Simulation summary

Compound & Space group & System & Theory & Remark & Result \\
\hline
one Pd atom on suspended graphene with a C mono-vacancy under 4% tensile biaxial strain & - & at the highest point of the minimum-energy path through the sheet & r2SCAN+rVV10 & the saddle is unconfirmed & perpendicular distance from the mid-plane of the sheet 0.00 Å; Pd Bader charge 0.35 e; local magnetic moment on the Pd atom from Hirshfeld partitioning 0.00 μB; N↑ − N↓ 0 μB; shortest Pd–C interatomic distance 1.83 Å; sheet distortion energy (E_dist) 0.67 eV \\
Si-doped ZnO (P63mc, 2.78% of Zn sites substituted, 1.2×10²¹ cm⁻³) & - & non-SOC calculation, ordered array of neutral impurities, host at its undoped r2SCAN lattice constants & DFT-r2SCAN & the same calculation in HSE06 missed its lab check & optical band gap widening of the undoped host with the same number of electrons in the rigid-band model 1.891 eV; rigid-band conductivity effective mass of the pure host at the same free-electron density 0.566 m_e; unscreened intraband plasma energy ħω_p of the dopant-free host with the Fermi level rigidly shifted to the same electron density 2.39 eV \\
a-InGaZnO4 at a low density of 4.75 g/cm³ & - & Zn atom (with a share of the trapped electrons; neighbours O at 1.87 and 1.93 Å; nearest metal In at 2.57 Å; 2.35 Å from the defect) at an O vacancy (charge 0; the missing O was bonded to 1 In, 1 Ga and 2 Zn; nearest metals Zn at 2.1 Å, Ga at 2.2 Å, In at 2.3 Å, Zn at 2.4 Å and Zn at 3.0 Å) & DFT-r2SCAN & a learned potential made the glass & Δn_s in the atomic sphere relative to the same atom without the defect 0.09 \\
HfI4 adsorbed on H-terminated Si(100)-(2×1) with one H per dimer atom & - & molecularly adsorbed at 0.85 per nm² & RPBE-D3//r2SCAN+rVV10 & not checked against measurements & adsorbate binding energy E_b (more negative = stronger binding) -0.53 eV \\
hydrogenated amorphous silicon, with 10% H (modelled as H12Si108) & - & one CO2 molecule, at one cell's lowest site, centred 2.8 Å from the nearest atom of the undisturbed glass, closest contact O to Si 2.87 Å, at rest & r2SCAN+rVV10 & a learned potential made the glass; for the intact gas, which may also react with the glass & QTAIM charge of the molecule -0.18 e; maximum intramolecular bond distance 1.169 Å; max. atomic displ. (host atoms) 0.16 Å; glass strain energy 0.15 eV \\
the gas-phase dissociative ionization e⁻ + SiF3(dmp) → SiF2(dmp)⁺ + F + 2 e⁻ & - & dmp: 3-dimethylaminopropyl & B2GP-PLYP-D3(BJ)//ωB97X-D3(BJ) & not checked against measurements & thermodynamic threshold energy at 0 K 11.17 eV \\
amorphous InGaZnO_x (In/Ga/Zn molar ratio 1/3/2) & - & Ga atom (bonded to 4 O at 1.82 to 1.94 Å), pristine, quenched model 1 & r2SCAN with semicore states & such values missed their lab check; a learned potential made the glass & C_Q (e²qQ/h) of ⁷¹Ga -22.0 MHz \\
amorphous InGaZnO_x (In/Ga/Zn molar ratio 3/1/1) & - & O atom (bonded to 4 In at 2.12 to 2.38 Å), pristine, quenched model 3 & LAK on r2SCAN geometries & such values missed their lab check; a learned potential made the glass & ¹⁷O quadrupole coupling constant (C_Q) 2.81 MHz \\
Ta2Be & I4/mcm & - & DFT-PBEsol & not checked against measurements & Sharvin conductance per unit area through the (001) plane 0.870 ×10¹⁵ S/m²; Sharvin conductance per unit area through the (100) plane 0.574 ×10¹⁵ S/m²; Sharvin conductance per unit area through the (110) plane 0.604 ×10¹⁵ S/m²; Sharvin conductance per unit area through the (101) plane 0.794 ×10¹⁵ S/m²; Sharvin conductance per unit area through the (111) plane 0.759 ×10¹⁵ S/m²; ballistic conductance per area, mean over all planes 0.708 ×10¹⁵ S/m² \\
hydroxylated α-Al2O3(0001), with 15.3 bridging OH per nm² & - & O atom (in C6H15O3Si; bonded to C and Si; accepting an H bond from O; one of 3 alike) of the adsorbed product of the step O-H* + Si(OEt)4 → O-Si(OEt)3* + EtOH, coverage 0.73 per nm² & HSE06 ΔSCF on r2SCAN+rVV10 geometries & its lab check passed, but had no case like this; the product may have lower forms & O 1s core ionization energy (relative to the vacuum level of the surface with no adsorbate, calibrated using one experimental peak) 536.82 eV; XPS chemical shift of O 1s from the substrate component 2.66 eV \\
TiN(111) slab capped by a complete O plane in place of the next N plane, with one O–H bond per three capping O atoms & - & reacted MeSO3H (split into CH3O3S (with no bond to the surface) and H (on O)), surface coverage 1.08 nm⁻² & r2SCAN on r2SCAN+rVV10 geometries & an idealized termination; other products may be lower & work function after adsorption 3.97 eV \\
Mg at the Ir Σ11 (113) symmetric tilt GB with [1-10] tilt axis (fcc) & - & one solute per 0.86 nm² of boundary area & DFT-r2SCAN & only its sign was checked against measurements & change in ideal work of separation per segregant atom, Rice-Wang thermodynamic model, segregant remaining at its as-fractured site (negative if embrittling) -0.76 eV; ΔW_sep per unit area, no solute redistribution after cleavage -0.14 J m-2 \\
monoclinic HfO2 & P21/c & N on O's site next to Si on Hf's site, charge -1, on the O site with 4 Hf at 2.14 to 2.25 Å, atom: N with 1 Si at 1.76 Å and 3 Hf at 2.22 to 2.30 Å, part of the defect & r2SCAN ΔSCF & such values missed their lab check & ΔE_B(N 1s) relative to N_O (q = -1) 0.69 eV; initial-state component of the N 1s XPS chemical shift, referenced to nitrogen substituting for oxygen in the -1 charge state 0.56 eV; final-state contribution to the N 1s core-level shift relative to N on the O site in charge state -1 0.13 eV \\
WO2Cl* dissociation to WOCl* + O* at the (110) surface of tungsten & - & - & RPBE//rev-vdW-DF2 & this method puts whole depositions too far uphill & reaction energy at infinite separation of the adsorbed species -0.78 eV \\
conversion of the ring species cyclo[CH(O)CH2CH2CHCHCH2CH2CH]* to cyclo[CCH2CH2CH(O)CHCH2CH2CH]* with release of H* onto Rh(111) & - & - & harmonic transition-state theory on RPBE//rev-vdW-DF2 & - & lg(k_fwd/s⁻¹) at 200 °C 9.8; lg(k_fwd/s⁻¹) at 300 °C 10.4; lg(k_fwd/s⁻¹) at 400 °C 10.8; lg(k_rev/s⁻¹) at 300 °C, site-normalised, unit coverages 6.7 \\
amorphous Si-O-C network in which 9% of the atoms are C and none are H (model stoichiometry Si42C10O64) & - & reaction Si-O + HCl → Si-Cl + H-O of one molecule with one Si-O bond, one typical bond, r = 1.66 Å, θ(Si–O–Si) = 129°, nearest neighbors of attacked Si: 3 O and 1 C, of leaving O: 2 Si & PBE0-D3(BJ) on r2SCAN+rVV10 geometries & the glass is a bond-switching model & calculated zone-centre energy gap of the cell prior to the molecule's arrival 7.16 eV; calculated E_g(Γ) of the cell in the reactant complex 7.19 eV; calculated electronic gap of the cell at k = 0 in the transition state (TS) 6.77 eV; calculated band gap E_g of the simulation cell (Γ point, product) 7.19 eV \\